Computed values

With LAK, we obtain for Al in place of Hf in a stack of (010) monoclinic HfO₂ between (001) TiN electrodes (in the m-HfO₂ dielectric, 8.5 Å from the terminating plane of the electrode at interface 1, first shell of 7 O, density per area 9.4×10¹³ cm⁻²) (remark: one site in one model) a defect charge q for the Fermi level at that of the electrode of -1 e, an electron transfer to the electrode from the defect (QTAIM/Bader), number of electrons of -0.47 and a charge state of the Al atom by Bader charge partitioning of 2.60 e.
Calculations on an O vacancy in an m-ZrO₂(010) stack contacted on both sides by TiN(001) electrodes (in the m-ZrO₂ dielectric, 4.6 Å from the terminating plane of the electrode at interface 1, first shell of 3 Zr, density per area 9.2×10¹³ cm⁻²) with LAK (remark: one site in one model; includes another atom's leaving its site; the charge is unsure) yield a defect charge q for the Fermi level at that of the electrode of 1 e.
With HSE06, we obtain for interstitial H in a stack of monoclinic HfO2(010) between Mo(110) electrodes with 5.6 more O per nm² (10.4 Å from the electrode's outer plane at interface 2, in the monoclinic HfO2, 9.4×10¹³ per cm²) (remark: one site in one model; another charge is nearly as low) a defect charge q for the Fermi level at that of the electrode of -1 e, an electron transfer to the electrode from the defect (QTAIM/Bader), number of electrons of -0.38, a closest-neighbor bond length of the H atom, to Hf of 1.98 Å and a charge state of the H atom by Bader charge partitioning of -0.53 e.
Calculations on an O vacancy in a stack of amorphous HfO2 between W(110) electrodes (5.8 Å from the electrode's outer plane at interface 1, in the amorphous HfO2, at a site bonded to 4 Hf, 8.8×10¹³ per cm²) with LAK (remark: one site in one model) yield a defect charge q for the Fermi level at that of the electrode of 0.00 e and an electron transfer to the electrode from the defect (QTAIM/Bader), number of electrons of 0.05.
With r2SCAN, we obtain for N-for-O substitution in the TaN(001)/a-HfO₂/TaN(001) stack (excess O: 4.8 nm⁻²) (interface 1, a-HfO₂ side, 9.0 Å from the electrode's surface plane, site bonded to 3 Hf, 8.0×10¹³ /cm²) (remark: one site in one model) a defect charge q for the Fermi level at that of the electrode of -1 e, an electron transfer to the electrode from the defect (QTAIM/Bader), number of electrons of -0.43, a charge state of the N atom by Bader charge partitioning of -1.70 e and a closest-neighbor bond length of the N atom, to Hf of 2 Å.
Calculations on V_O in a monoclinic-HfO₂(010) stack between Pt(111) electrodes (in the m-HfO₂ dielectric, 9.7 Å from the terminating plane of the electrode at interface 2, first shell of 3 Hf, density per area 9.4×10¹³ cm⁻²) with HSE06 (remark: one site in one model; includes a false magnetism of the electrode) yield a defect charge q for the Fermi level at that of the electrode of 2 e, an electron transfer to the electrode from the defect (QTAIM/Bader), number of electrons of 0.83 and a shortest Hf···Hf distance across the vacancy site of 3.64 Å.
With r2SCAN, we obtain for a vacant O site in a metal–insulator–metal structure of orthorhombic Hf₀.₅Zr₀.₅O₂ and (111)-oriented TiN electrodes with 5.6 extra O atoms per square nanometer (orthorhombic Hf₀.₅Zr₀.₅O₂ side of interface 1, 7.1 Å from the outer electrode plane, site with 2 Hf and 1 Zr nearest neighbors, sheet density 6.3×10¹³ cm⁻²) (remark: one site in one model; the oxide holds a little charge at the Fermi level; another charge is nearly as low) a defect charge q for the Fermi level at that of the electrode of 0.00 e.
With HSE06, we obtain for interstitial O in a stack of orthorhombic Hf0.5Zr0.5O2 between W(001) electrodes (6.6 Å from the electrode's outer plane at interface 1, in the orthorhombic Hf0.5Zr0.5O2, 7.5×10¹³ per cm²) (remark: one site in one model; the defect moves or rebonds away from this site; the charge is unsure) a defect charge q for the Fermi level at that of the electrode of -2 e.
Calculations on an O vacancy in an Mo(110)–a-Al₂O₃–Mo(110) sandwich containing 6.2 surplus O atoms per nm² (interface 2, a-Al₂O₃ side, 9.6 Å from the electrode's surface plane, site bonded to 3 Al, 8.9×10¹³ /cm²) with HSE06 (remark: one site in one model) yield a defect charge q for the Fermi level at that of the electrode of 0.00 e and a shortest Al···Al distance across the vacancy site of 2.48 Å.
Calculations on N_O in the W(110)/a-Al₂O₃/W(110) stack with 6.2 excess O per nm² (interface 1, a-Al₂O₃ side, 8.8 Å from the electrode's surface plane, site bonded to 3 Al, 8.8×10¹³ /cm²) with LAK (remark: one site in one model; includes another atom's leaving its site) yield a defect charge q for the Fermi level at that of the electrode of -1 e.
Calculations on interstitial O in a stack of amorphous Al2O3 between TiN(001) electrodes (7.4 Å from the electrode's outer plane at interface 1, in the amorphous Al2O3, 8.6×10¹³ per cm²) with LAK (remark: one site in one model; includes another atom's leaving its site) yield a defect charge q for the Fermi level at that of the electrode of -2 e, an electron transfer to the electrode from the defect (QTAIM/Bader), number of electrons of -1.34 and a charge state of the O atom by Bader charge partitioning of -1.69 e.
With LAK, we obtain for H_i defect in an MIM stack, Ru(0001)/a-HfO₂/Ru(0001) (7.5 Å from the electrode surface plane at interface 1, inside amorphous HfO₂, 10.5×10¹³ cm⁻²) (remark: one site in one model) a defect charge q for the Fermi level at that of the electrode of 1 e, an electron transfer to the electrode from the defect (QTAIM/Bader), number of electrons of 0.42 and a charge state of the H atom by Bader charge partitioning of 0.63 e.